Calculated properties

Task: estimate the detailed balance with unit sticking on r2SCAN+rVV10//rev-vdW-DF2 result for AlH2(acac) adsorbed on Al/Cu-terminated θ-CuAl2(101) (acac: acetylacetonate) (remark: the same calculation in rev-vdW-DF2 missed its lab check on binding energies).
Answer: log10 of the thermal desorption rate constant k_des in s⁻¹ at 200 °C 0.2, log10 of the thermal desorption rate constant k_des in s⁻¹ at 300 °C 3.6 and log10 of the thermal desorption rate constant k_des in s⁻¹ at 400 °C 6.0

Task: estimate the transition-state theory on HSE06-D3(BJ)//r2SCAN+rVV10 result for the etch step (*Si)CH3 + H(g) → *Si• + CH4(g) (H• breaking the last C-Si back bond, from the C side; once the site has reacted with 2 H2) on 4H-SiC(000-1):H (1 H per top C) (0.98 nm² surface cell) (remark: this method missed its lab check on barriers; a lower path may exist; on the hexagonally stacked one of this polytype's two terraces; semilocal DFT tends to lower or remove radicals' barriers).
Answer: common logarithm of the rate in s⁻¹ per empty site for crossing the barrier from the gas at 1 Torr and 25 °C -0.3, common logarithm of the rate in s⁻¹ per empty site for crossing the barrier from the gas at 1 Torr and 250 °C 2.1 and common logarithm of the rate in s⁻¹ per empty site for crossing the barrier from the gas at 1 Torr and 600 °C 3.5

Task: estimate the HSE06 result for a complex of a nitrogen-on-oxygen substitution and an yttrium-on-germanium substitution in α-quartz germanium oxide in P3121 (lowest-energy structure taken separately for each charge) (remark: the pair may not be bound; energies and stresses disagree on it; not checked against measurements).
Answer: linear pressure coefficient of ε(-1/-2) − E_VBM -107 meV/GPa and pressure coefficient of the (-1/-2) transition level relative to the conduction band, as depth below the CBM 163 meV/GPa

Q: What does HSE06 give for a complex of a tungsten-on-hafnium substitution and an oxygen self-interstitial in baddeleyite-type hafnium dioxide (charge -1, spin 1/2, about C1 symmetry, nucleus: O with 3 Hf at 2.17 to 2.27 Å and 1 W at 2.25 Å, 2.25 Å from the atom with the most spin)?
A: The isotropic ¹⁷O hyperfine constant A_iso is -1.53 MHz, the uniaxial hyperfine constant b of the oxygen-17 nucleus (A∥ = a + 2b) is -2.87 MHz, the ¹⁷O quadrupolar coupling constant C_Q is -2.18 MHz, the asymmetry parameter η is 0.25, the spin density integrated over the atom's Voronoi cell is 0.023 electrons and the p-orbital spin population in the atom's PAW sphere is 0.004 electrons.

Q: What does RPBE//rev-vdW-DF2 give for the reaction NH3* → NH2* + H* on Rh(111) precovered with 1.3 hfac per nm² (1.57 nm² cell, hfac: hexafluoroacetylacetonate) (remark: not checked against measurements)?
A: The energy change of the surface reaction, each species adsorbed on its own is 0.61 eV.

Q: What does r2SCAN give for an O atom (bonded to 4 In; 2.56 Å from the defect) at an O vacancy (charge +2; the missing O was bonded to 4 In; nearest metals In at 2.2 Å, In at 2.4 Å, In at 2.6 Å, Ga at 2.7 Å and In at 2.8 Å) in amorphous InGaZnO_x (In/Ga/Zn molar ratio 2/3/1) (remark: not checked against measurements; a learned potential made the glass; without the cell's charged background, about 0.2 eV higher per unit of positive charge; with the core hole its sign may differ)?
A: The initial-state ΔBE(O 1s) vs. the O mean in the defect-free film is 0.61 eV and the initial-state oxygen 1s core-electron binding energy minus that of the same atom without the defect is 0.25 eV.

Task: estimate the PBEsol ΔSCF on r2SCAN+rVV10 geometries result for an I atom (bonded to C, and to 2 W of the surface) of intact adsorbed EtI on W(110) (clean surface) (adsorption density 0.88 nm⁻²) (remark: its lab check passed, but had no case like this; at best metastable, as a reacted form is lower).
Answer: I 3d5/2 BE (vs. E_F, one-point calibration to experiment) 620.78 eV

Task: estimate the HSE06 on r2SCAN geometries result for a Ga atom (bonded to 4 O; 4.00 Å from the defect) at an O vacancy (charge +2; the missing O was bonded to 2 In and 1 Ga; nearest metals In at 2.3 Å, Ga at 2.3 Å, In at 2.4 Å, Ga at 3.2 Å and In at 3.4 Å) in amorphous indium gallium oxide with an atomic In:Ga ratio of 3:1 (remark: such values missed their lab check; a learned potential made the glass; includes a lasting rearrangement of the glass).
Answer: ⁷¹Ga quadrupolar coupling constant C_Q 21.4 MHz

Q: What does HSE06 give for a complex of a hafnium-on-aluminum substitution and a titanium-on-aluminum substitution in 2H-aluminium nitride (charge 0, spin 1, about C1 symmetry, nucleus: Al with 4 N at 1.86 to 1.91 Å, 3.2 Å from the atom with the most spin) (remark: the isotropic part lacks core polarization)?
A: The ²⁷Al principal hyperfine constant A_ii (smallest in magnitude) is 9.41 MHz, the aluminum-27 A-tensor principal value ranked second by magnitude is 9.98 MHz and the principal ²⁷Al hyperfine coupling of largest magnitude is 12.2 MHz.

Task: estimate the result of a mean-field microkinetic model on rev-vdW-DF2 (worse than guessing on published processes) for thermal ALD of Ni on Ni(111) from Ni(dmap)2, then AlH3(N(CH3)3) (doses: 10 Pa for 2 s then 100 Pa for 10 s, with 5 s purges, dmap: 1-dimethylamino-2-propoxide) (remark: this model missed its lab check; may miss an oxide, with no Hubbard U; the model has no sink for the precursor's carbon, so any that stays limits growth; the cycles deposit an excess of the co-reactant's metal, off the film's composition, with solid Al2O3 favoured; the co-reactant alone keeps depositing its own metal).
Answer: net areal density of Ni atoms added per cycle at 300 °C 5.1 atoms/nm² and net areal density of Ni atoms added per cycle at 400 °C 20 atoms/nm²

Q: What does r2SCAN give for an In atom (with a share of the trapped electrons; neighbours O at 2.13, 2.15, 2.16 and 2.18 Å; nearest metal Ga at 2.55 Å; 2.09 Å from the defect) at an O vacancy (charge 0; the missing O was bonded to 2 In and 1 Ga; nearest metals Ga at 1.4 Å, In at 2.1 Å, In at 2.5 Å, Ga at 2.9 Å and Ga at 3.3 Å) in amorphous indium gallium oxide with an atomic In:Ga ratio of 1:2 (remark: a learned potential made the glass)?
A: The increase in s-electron count within the atomic sphere relative to the same atom without the defect is 0.13.

Task: estimate the PBE0-D3(BJ)//ωB97X-D3(BJ) result for the gas-phase dissociative ionization e⁻ + Co(vtms)(CO)2(NO) → Co(vtms)(CO)(NO)⁺ (rearranged) + CO + 2 e⁻ (vtms: vinyltrimethylsilane) (remark: not checked against measurements).
Answer: 0 K thermochemical threshold energy 7.92 eV

Task: estimate the PBEsol on HSE06 geometries result for La on Hf's site next to Mg on Hf's site in HfZrO4 in Pc (polar orthorhombic phase, Hf and Zr in alternate (001) planes, charge 0, spin 1/2, about C1 symmetry, nucleus: La with 8 O at 2.20 to 2.98 Å, part of the defect, 4.46 Å from the atom with the most spin) (remark: a lower, rearranged state exists; the isotropic part lacks core polarization).
Answer: ¹³⁹La isotropic hyperfine coupling constant 0.39 MHz and anisotropic HF constant b of ¹³⁹La (defined by A∥ = a + 2b) 1.10 MHz

Task: estimate the r2SCAN result for an O atom (bonded to 2 In, 1 Ga and 1 Zn; 3.15 Å from the defect) at an O vacancy (charge 0; the missing O was bonded to 2 In and 2 Ga; nearest metals Ga at 1.7 Å, Ga at 1.8 Å, In at 2.0 Å, In at 2.4 Å and In at 3.5 Å) in amorphous InGaZnO_x (In/Ga/Zn molar ratio 3/2/1) (remark: not checked against measurements; a learned potential made the glass; includes a lasting rearrangement of the glass; with the core hole its sign may differ).
Answer: initial-state ΔBE(O 1s) vs. the O mean in the defect-free film 0.51 eV and initial-state oxygen 1s core-electron binding energy minus that of the same atom without the defect 0.04 eV

Q: What does rev-vdW-DF2 give for Cu(CF2C(O)CHC(CF3)O)(hfac) adsorbed on Al/Cu-terminated η2-CuAl(001) (axes b < c < a) (hfac: hexafluoroacetylacetonate) (remark: this method missed its lab check; some starts fell apart, so it may be short-lived)?
A: The E_f [Cu(s)/H2O(g)/CH4(g)/HF(g)/H2(g) references] is 14.97 eV.

Task: estimate the HSE06 result for the N_O defect near the Al2SiO5-on-GaN(0001) interface (z = 0.8 Å into the a-Al2SiO5 from interface 1, GaN Ga face (0001) against amorphous Al2SiO5, coordinated by 2 Al and 1 Ga) (remark: one site in one model; this method missed its lab check; includes rebonding).
Answer: vertical trap level above E_V of GaN, charge state 0 → -1 3.25 eV, structural relaxation energy after vertical charging, q = 0 to q = -1 1.10 eV, vertical trap level above E_V of GaN, charge state -1 → 0 1.10 eV, structural relaxation energy after vertical charging, q = -1 to q = 0 1.05 eV and mass-weighted atomic displacement on charge capture or emission, ΔQ (0/-1) 5.7 amu^½ Å

Q: What does DD-r2SCAN give for a titanium vacancy in rutile titanium(IV) oxide in P42/mnm (spin magnetic moments of 2 and 1 μB in charge states 0 and -1, respectively) (remark: one charge is never the lowest (negative U); one vibration describes it poorly; depends on the cell's size; such values missed their lab check)?
A: The effective phonon frequency ħΩ for charge state 0 in the 0/-1 configuration coordinate diagram is 19 meV, the mean number of phonons emitted (Huang–Rhys factor) on relaxing in charge state -1 from the charge 0 geometry is 53 and the effective phonon frequency ħΩ for charge state -1 in the 0/-1 configuration coordinate diagram is 27 meV.

Task: estimate the HSE06 on r2SCAN geometries result for an O atom (bonded to 1 In and 3 Zn at 1.94 to 2.17 Å) in amorphous indium zinc oxide with an atomic In:Zn ratio of 1:5 (non-defective cell, melt-quench realization 4) (remark: such values missed their lab check; a learned potential made the glass; the sign means little, as η is near 1).
Answer: electric quadrupole coupling constant C_Q of the O-17 nucleus 2.76 MHz

Task: estimate the LDA result for polar orthorhombic (Pca21) ZrO2 with Sr on 3.12% of the cation sites and Mo on 3.12% of the cation sites (zero stress, single Zr30SrMoO64 SQS, homogeneous polarization switching via Pbcm, O ions crossing the cation planes) (remark: the same calculation in r2SCAN+rVV10 missed its lab check; real films switch at far lower fields).
Answer: theoretical intrinsic coercivity from the steepest slope of the polarization-reversal path, forward 14.5 MV/cm and theoretical intrinsic coercivity from the steepest slope of the polarization-reversal path, backward 15.9 MV/cm

Task: estimate the HSE06 result for interstitial Li in stibnite Sb2S3 in Pnma (remark: this charge state isn't settled).
Answer: d_min(Li–S), q = -1 2.31 Å

Q: What does RPBE on rescaled r2SCAN geometries give for an additional S atom in a-Ti42Si8N50 (in one cell, at the most stable site, with nearby atoms Si 2.19, Ti 2.31, Ti 2.56 Å away, without zero-point energy) (remark: not checked against measurements; a cell of the glass isn't fully settled; a most stable site has a host atom moved to another place, and a lower one may have been missed; a learned potential made the glass)?
A: The ΔE_sol per atom from triplet S2(g) at the lowest-energy site is -2.12 eV.

Task: estimate the r2SCAN result for an O vacancy with added H near the interface of Al2O3 on In-terminated InAs(001) (0.4 Å into the amorphous Al2O3 from interface 1, the upper cation-terminated (001) face of InAs against Al2O3) (remark: one site in one model; includes a wider rearrangement of the stack; not checked against measurements).
Answer: energy required to remove the H atom to a free neutral atom at fixed defect charge +1 3.22 eV

Task: estimate the r2SCAN result for decohesion at a (100) layer of phosphorus atoms substituting for nitrogen in cubic titanium(III) nitride in Fm-3m (1 P per 4 primitive 2D cells (2.79 nm⁻²), neutral cell, 2.12 Å interlayer gap at the cut, mixed Ti/N termination on both sides, P at the relaxed free surface after fracture).
Answer: work function φ (of the face with P) 4.1 eV

Task: estimate the r2SCAN+rVV10 result for the etch step *YF2 + *O + HF(g) + HF(g) → *YF2-F + *O-H + HF(g) (HF splitting its H-F bond over YF2 and O, with a second HF as the proton's relay) on fluorinated bixbyite Y2O3(111), with 9.3 F per nm² (at a site with one Y that starts bonded to O at 2.20, O at 2.22, O at 2.28, O at 2.33, F at 2.29 and F at 2.38 Å, 1.94 nm² cell) (remark: the surface has many forms, and lower ones may exist).
Answer: shift in the out-of-plane dipole per cell relative to the pre-step surface (positive toward vacuum, after reaction and loss of any volatile product) -0.35 e Å